r2SCAN run on AmBrF (P4/nmm, #129) finished: electron mass (in the ab plane) = 0.32 m_e, electron mass (along c) = 0.33 m_e
r²SCAN+U run on Cr₂MnNiO₆ (R3, #146) finished: electron mass (in the ab plane) = 4.7 m_e, electron mass (along c) = 8.7 m_e
r²SCAN+rVV10 run on HgAgSI (P2₁2₁2₁, #19) finished: electron mass (along a) = 0.23 m_e, electron mass (along c) = 0.35 m_e, electron mass (along b) = 0.36 m_e
r²SCAN+rVV10 run on InMgRbCl₆ (P312, #149) finished: electron mass (in the ab plane) = 0.87 m_e, electron mass (along c) = 0.91 m_e
r²SCAN+U+rVV10 run on BaPb2MnCl8 (P2/m) finished: electron mass (along b) = 0.41 m_e, electron mass (at 13° from c) = 1.0 m_e, electron mass (at 13° from the normal to the bc plane) = 4.9 m_e
r²SCAN+rVV10 run on Cs2HgGeTe4 (I-42m) finished: electron mass (in the ab plane) = 0.36 m_e, electron mass (along c) = 0.39 m_e
r2SCAN run on DyTbO₂Se (P3m1, #156) finished: electron mass (in the ab plane) = 0.57 m_e, electron mass (along c) = 0.79 m_e
r2SCAN run on Zn₃Sr₂As₂O₂ (I4/mmm, #139) finished: electron mass (in the ab plane) = 0.17 m_e, electron mass (along c) = 1.7 m_e
r²SCAN+rVV10 run on ZrH₂Cl₆ (C2/c, #15) finished: electron mass (at 17° from c) = 4.6 m_e, electron mass (at 17° from the normal to the bc plane) = 6.7 m_e, electron mass (along b) = 8.3 m_e
r²SCAN+rVV10 run on CaSn(H2PO2)6 (R-3) finished: electron mass (in the ab plane) = 6.2 m_e, electron mass (along c) = 2.4 m_e
r2SCAN run on VTi₂Se₄ (C2/m, #12) finished: electron mass (at 6° from the normal to the ab plane) = 1.5 m_e, electron mass (at 6° from a) = 3.3 m_e, electron mass (along b) = 5.1 m_e
r²SCAN+U run on LiV(PO4)F (P-1) finished: electron mass (at 7° from b) = 15 m_e
r²SCAN+U+rVV10 run on Mn₂CsGeCl₈ (P3̄, #147) finished: electron mass (in the ab plane) = 1.2 m_e, electron mass (along c) = 0.55 m_e
r²SCAN+rVV10 run on tetragonal Rb2TeBr6 (I4/m) finished: electron mass (in the ab plane) = 0.49 m_e, electron mass (along c) = 0.46 m_e
r²SCAN+U run on Cu₂Mn₃CrP₆O₂₄ (P1, #1) finished: electron mass (at 2° from b) = 2.5 m_e, electron mass (at 18° from the normal to the bc plane) = 12 m_e, electron mass (at 2° from the normal to the ab plane) = 36 m_e
r2SCAN run on MgBaAsH (P3m1, #156) finished: electron mass (in the ab plane) = 0.36 m_e, electron mass (along c) = 0.65 m_e